1. CaLaON in P4/mmm, electrons: HSE06 + SOC Seebeck coefficient at 900 K (doping 1e+18 per cm³) -518 μV/K, Seebeck coefficient at 900 K (doping 1e+19 per cm³) -361 μV/K, Seebeck coefficient at 900 K (doping 1e+20 per cm³) -184 μV/K, Seebeck coefficient at 900 K (doping 1e+21 per cm³) -85 μV/K